Calculated properties

We ran BLYP on a silicon dopant on a germanium site in double perovskite La2MgGeO6 (substituted fraction x = 1/4) (remark: doubtful: it includes the strain energy of another functional's geometry) and found that its substitutional energy is -3.46 eV.

When a manganese dopant on a ruthenium site (next to 4 Al, 6 Ru and 4 Ta) in Al4Ru5Ta (space group P4/mmm) (substituted fraction x = 1/20) is calculated with HSE06, the substitutional energy is 2.99 eV.